DFT results

1. SiF3I adspecies on the Si termination of TaSi2(10-12): rev-vdW-DF2 longest F-Si bond length within the adsorbate 1.59 Å, Si-I bond length within the adsorbate 2.41 Å
2. reaction Ir(acac)3* → Ir(CH3C(O)CC(CH3)O)(acac)2* + H* on Ir(111) precovered with 15.5 Si per nm², 1.61 nm² cell, acac: acetylacetonate: rev-vdW-DF2 (remark: this method missed its lab check on clean surfaces' barriers; it binds differently on the clean surface; the clean surface's cell may differ in width) energy of the transition state less that on the clean surface, both relative to the gas 1.65 eV
3. gaseous (1,3-cyclohexadiene)(methylcyclopentadienyl)iridium (Ir(MeCp)(chd)), C atom (bonded to H, 2 C and Ir; C-C 1.43 to 1.44 Å, C-Ir 2.11 Å; one of 2 alike), isolated molecule: RPBE ΔSCF on r²SCAN+rVV10 geometries (remark: its lab check passed, but lacked some of these elements) core-level C 1s binding energy (from the vacuum level, calibrated to one measured line) 289.87 eV, core-level C 1s binding-energy shift (relative to C bonded to 4 H in gaseous CH4) -0.97 eV
4. gas-phase dissociative electron attachment e⁻ + C6H5Cl → C6H4Cl (SMILES Clc1[c]cccc1) + H⁻, parent molecule: chlorobenzene: CCSD(T)//ωB97X-D3(BJ) (remark: not checked against measurements) thermochemical threshold energy at 0 K 4.16 eV
5. tetragonal P42/nmc Hf0.5Zr0.5O2 with N occupying 6.25% of anion sites and compensating V_O on 3.12% of O sites, stress-free, one quasi-random Hf16Zr16O58N4 cell: r²SCAN (remark: not checked against measurements) shortest edge of the pseudocubic cell 5.092 Å, middle edge of the pseudocubic cell 5.093 Å, longest edge of the pseudocubic cell 5.164 Å
6. free pair of neutral beryllium and cobalt atoms, lowest electronic state found, classical scattering by the repulsive part of the potential, by centre-of-mass energy: scalar-relativistic LDA (remark: not checked against measurements) momentum-transfer cross section (at 100 eV) 1.57 Å², momentum-transfer cross section (at 300 eV) 0.866 Å², momentum-transfer cross section (at 1000 eV) 0.368 Å², momentum-transfer cross section (at 3000 eV) 0.147 Å²
7. a-InGaZnO4 with an OH site density of 6.9 sites/nm², reaction O-H* + HfCl4 → O-HfCl3* + HCl at a full inhibitor layer of aniline (bound by aniline + OH* → C6H6N* + H2O; 4.3 per nm²), 1.16 nm² cell, gas at 10 Pa: transition-state theory on r²SCAN+rVV10 (remark: not checked against measurements; from a constrained structure, not a true saddle; one patch of a glass that a learned potential made; the slab has a lower form; the top may be a constrained point on the way into the layer; with estimated vibrations) log10 of the net rate per site in s⁻¹, ignoring competing reactions (150 °C) -12.8, log10 of the net rate per site in s⁻¹, ignoring competing reactions (250 °C) -10.8, log10 of the net rate per site in s⁻¹, ignoring competing reactions (350 °C) -9.4
8. CH2CC on Al/Sc-terminated Al3Sc(111): r²SCAN+rVV10//rev-vdW-DF2 (remark: the same calculation in rev-vdW-DF2 missed its lab check) formation energy (against CH4(g) and H2(g)) 4.53 eV
9. amorphous In-Ga-Zn-O (In:Ga:Zn = 5:1:6), O atom (bonded to 1 In, 1 Ga and 2 Zn at 1.91 to 2.22 Å), defect-free, quenched sample 1: HSE06 on r²SCAN geometries (remark: such values missed their lab check; a learned potential made the glass) quadrupole coupling C_Q of ¹⁷O 2.03 MHz
10. low-k organosilicate glass (SiCOH) with a 2:3 CH3:Si ratio (Si27C18O45H54 supercell), reaction Si-O + CH3OH → Si-OCH3 + H-O of one molecule with one Si-O bond, at one 1.62 Å bond picked as typical, with the attacked Si bonded to 3 O and 1 C, and the leaving O to 2 Si at an angle of 150° to the bond, before the molecule comes: r²SCAN+rVV10 (remark: the glass is a bond-switching model) Bader charge of the attacked Si 3.16 e, Bader charge of the leaving O -1.64 e
11. clean Mo(110) surface, Cl atom (bonded to Mo, and to Mo of the surface; one of 2 alike) of intact adsorbed MoCl5, coverage 0.89 per nm²: r²SCAN on r²SCAN+rVV10 geometries (remark: may be in another magnetic state; at best metastable, as a reacted form is lower) Bader charge of Cl (ground state) -0.57 e, Bader charge of Cl (with the core hole, counting its charge) -0.05 e, adsorbate's gain of Bader electrons with the core hole (which overstates the charge transfer) 0.66
12. Au3In (Pmmn), r2SCAN structure, axes a < c < b: LAK mean Fermi velocity 13.7 ×10⁵ m/s